Computed values

H* on Cl-precovered, Ni/Si-terminated NiSi(111) (6.9 Cl/nm²), surface cell area 1.16 nm²; rev-vdW-DF2 (remark: the layer rearranges into a higher form than its reference, and a lower one may exist); shortest bond from adsorbate H to surface Si: 1.51 Å
SiH$_3$CH$_3$ adsorbed on Si-terminated Mo$_3$Si(110) precovered with 17.0 O per nm², surface cell area 1.35 nm²; rev-vdW-DF2 (remark: the surface itself rearranges; the layer rearranges into a lower form than its reference; it may split as it lands; the layer has a lower arrangement that the search missed; the search may have missed a lower arrangement of the layer; may include a further rebuilding of the surface); shortest bond from adsorbate H to surface Si: 1.68 Å; C-H bond length within the adsorbate: 1.10 Å; C-Si bond length within the adsorbate: 1.85 Å; longest Si-H bond length within the adsorbate: 1.60 Å